Simulation summary

When double perovskite Ba2MnMoO6 (Fm-3m) is calculated with r²SCAN+U with independent particles and r²SCAN+U's gap, where absorption reaches 1 per μm, the photon energy at α = 1 × 10⁴ cm⁻¹ is 1.83 eV.